Computed values

r2SCAN with spin–orbit coupling predicts that n-type carriers in hexagonal BaHgSn in P6$_3$/mmc, #194 (remark: The undoped crystal's own electrons and holes change the coefficient by 10 μV/K or more up to 10²⁰ per cm³ at 300 K, up to 10²⁰ at 600 K and up to 10²¹ at 900 K, and the second set's often at heavier doping and lower temperature too. Those values hang on the overlap, and on giving electrons and holes the same relaxation time. r2SCAN can close a real gap. HSE06 gives these bands no gap) has a highest power factor over relaxation time (300 K) of 15 ×10¹⁰ W/(m K² s), a highest power factor over relaxation time (600 K) of 43 ×10¹⁰ W/(m K² s) and a highest power factor over relaxation time (900 K) of 64 ×10¹⁰ W/(m K² s).
r2SCAN with spin–orbit coupling gives n-type carriers in rhombohedral Sc$_3$InS$_6$ in R3, #146 a highest power factor over relaxation time (300 K) of 18 ×10¹⁰ W/(m K² s), a highest power factor over relaxation time (600 K) of 34 ×10¹⁰ W/(m K² s) and a highest power factor over relaxation time (900 K) of 42 ×10¹⁰ W/(m K² s).
HSE06 with spin–orbit coupling predicts that holes in Sr2CaO3 in P-3m1 has a highest power factor over relaxation time (300 K) of 25 ×10¹⁰ W/(m K² s), a highest power factor over relaxation time (600 K) of 68 ×10¹⁰ W/(m K² s) and a highest power factor over relaxation time (900 K) of 88 ×10¹⁰ W/(m K² s).
r2SCAN with spin–orbit coupling gives electrons in In2O(AsO4) in P-1 a highest power factor over relaxation time (300 K) of 6.2 ×10¹⁰ W/(m K² s), a highest power factor over relaxation time (600 K) of 16 ×10¹⁰ W/(m K² s) and a highest power factor over relaxation time (900 K) of 25 ×10¹⁰ W/(m K² s).